Computed values

When MoTaS4 (space group No. 8) is calculated with rVV10, the volume per atom is 19 A^3/atom.
We ran PET-OMAD-S (machine-learned potential) on Na2BiSbS3Se (space group Pmm2) (2 + 2 superlattice) and found that its volume per atom is 23 A^3/atom.